1. PbSnHf₂O₆ (lead tin hafnium oxide) (P4/mmm), at 6 GPa: DFT-PBE calculated bandgap 2.04 eV